Computed values

gallium nitride (GaN), magnesium–arsenic complex (Mg_{Ga}–As_{N}), charge 0, spin 1/2, about C3v symmetry, nucleus: As with 3 Ga at 2.28 to 2.29 Å and 1 Mg at 2.52 Å, part of the defect and with the most spin by DD-PBE0 on HSE06 geometries (remark: the isotropic part lacks core polarization) → isotropic hyperfine coupling to arsenic-75 92.7 MHz, b(⁷⁵As) (anisotropic hf term, A∥ = a + 2b) 202 MHz
zinc-blende GaAs in F-43m, As on Ga's site next to Ga on As's site, charge +1, spin 1/2, about Cs symmetry, nucleus: As with 4 Ga at 2.45 to 2.46 Å, 8.0 Å from the atom with the most spin, mean of 2 alike by DD-PBE0 on HSE06 geometries (remark: probably depends on the cell's size; sensitive to the k-mesh; the isotropic part lacks core polarization) → isotropic hyperfine coupling to arsenic-75 5.94 MHz, b(⁷⁵As) (anisotropic hf term, A∥ = a + 2b) 9.55 MHz